Compound & Space group & Method & Result \\
\hline
W2As3TeSe3 & P312 & r2SCAN+rVV10 & calculated Eg (direct) 0.54 eV \\
GaSn4I6Br3Cl4 & P-3 & HSE06+D3 & atomic volume 37.6 A^3/atom \\